First-principles data

ωB97X-D3(BJ) predicts that gaseous SnH2(tBu)⁺ (singlet, cation of: (tert-butyl)dihydridotin) has a Hirshfeld charge of the tin atom of 0.81 e, a Hirshfeld charge per terminal H on the central Sn atom of -0.02 e and a Hirshfeld (stockholder) charge of the tertiary butyl group of 0.23 e.

ωB97X-D3(BJ) predicts that gaseous SnF2Cl⁻ (singlet, anion of: chlorodifluorotin) has a Hirshfeld charge of the tin atom of 0.20 e, a partial charge per F atom (Hirshfeld) of -0.40 e and a Hirshfeld charge of the chlorine atom of -0.42 e.

ωB97X-D3(BJ) gives gaseous SnCl2(OEt)⁻ (singlet, anion of: dichloro(ethoxo)tin) a Hirshfeld charge of the tin atom of 0.21 e, a partial charge per Cl atom (Hirshfeld) of -0.40 e and a Hirshfeld charge on the ethoxy ligand of -0.42 e.

ωB97X-D3(BJ) gives gaseous SnH3 (name: tin trihydride) a Hirshfeld charge of the tin atom of 0.26 e, a partial charge per H atom (Hirshfeld) of -0.09 e, a Hirshfeld spin population on the Sn atom of 0.83 and a Hirshfeld spin density on each hydrogen atom of 0.06.